Calculated properties

compound; symmetry; system; theory; remark; result
amorphous In-Ga-O with In:Ga = 1:2; -; "O vacancy (charge +1; the missing O was bonded to 1 In and 2 Ga; nearest metals Ga at 1.7 Å, In at 2.1 Å, Ga at 2.5 Å, In at 3.1 Å and Ga at 3.6 Å)"; DFT-HSE06; "not checked against measurements; a learned potential made the glass"; energy with respect to the mean of the two adjacent charge states (positive means this state is never stable) 0.64 eV
gaseous C2H3Cl; -; name: chloroethylene; PBE0-D3(BJ)//ωB97X-D3(BJ); "not checked against measurements; not a one-electron transition, so may not be a spectrum's first strong band; the ion is at best metastable"; negative-ion vertical detachment energy (ion made up of loosely held fragments) 3.64 eV
wurtzite AlN; P63mc; Li on Al's site, charge -2, no free-carrier scattering, averaged over directions; PBEsol (partly with r²SCAN force constants) + T-matrix and Boltzmann transport; "the same calculation in r2SCAN missed its lab check on dopants that give free carriers; the defect's scattering is probably a little low"; "κL at 300 K with 1 × 10¹⁷ defects/cm³ 312 W/mK; kL (300 K, defect conc. 1e18 cm⁻³) 310 W/mK; lattice thermal conductivity (LTC) with 1 × 10^19 defects/cm^3 at T = 300 K 292 W/mK; phononic thermal conductivity at 300 K with 1 × 10²⁰ defects per cubic centimeter 200 W/mK; kL (300 K, defect conc. 1e21 cm⁻³) 76.6 W/mK"
pristine Cu(111); -; "Mo atom (in Cl2Mo; bonded to 2 Cl, and to 4 Cu of the surface) of the adsorbed product of the step MoCl3* → MoCl2* + Cl* (earlier: MoCl5 dissociates at its bond to Cl, then the fragment gives Cl to the face), coverage 1.14 per nm²"; r²SCAN ΔSCF on r²SCAN+rVV10 geometries; "its lab check passed, but had no case like this; its calibration, in a metal, may not carry over; the product may have lower forms; about the mean of a spin-split line; less sure for a transition metal in a compound"; BE(Mo 3d5/2) relative to the Fermi edge with single-line experimental calibration 227.52 eV
C2H2* on Si-terminated CoSi2(111); -; -; RPBE//rev-vdW-DF2; the same calculation in rev-vdW-DF2 missed its lab check; "binding energy to the surface (negative if bound) -1.85 eV; reaction energy of formation from gaseous CH4 and gaseous H2 2.69 eV"
single Ag atom on freestanding 1H-TaS2 monolayer with one S vacancy in the top S layer; -; at the transition state for passing through; rev-vdW-DF2; -; distortion energy of the sheet 4.35 eV
ZnO; -; C on the Zn site, charge +2, C relaxed off the site, no free-carrier scattering, 1e20 defects/cm³, averaged over directions; PBEsol (partly with r²SCAN force constants) + T-matrix and Boltzmann transport; "the same calculation in r2SCAN missed its lab check on dopants that give free carriers; the defect's scattering is probably a little low; rough, as an atom is too loosely held to be harmonic"; "thermal conductivity (lattice part, 200 K) 19.6 W/mK; thermal conductivity (lattice part, 400 K) 12.6 W/mK; thermal conductivity (lattice part, 600 K) 9.34 W/mK"
amorphous In-Zn-O with In:Zn = 1:1; -; "In atom (neighbours O at 2.07, 2.11, 2.16, 2.16 and 2.25 Å; nearest metal Zn at 2.91 Å; 5.29 Å from the defect) at an O vacancy (charge +1; the missing O was bonded to 2 In and 3 Zn; nearest metals Zn at 1.9 Å, In at 2.2 Å, Zn at 2.4 Å, Zn at 2.6 Å and In at 2.6 Å)"; LAK on r²SCAN geometries; "a learned potential made the glass; it may ionize in a larger cell; this form is never the stable one in HSE06"; "integrated s spin density within the atom's PAW sphere 0.003 electrons; spin-up minus spin-down p occupancy of the atom's PAW sphere 0.003 electrons; nd↑ − nd↓ in the atom's PAW sphere 0.001 electrons"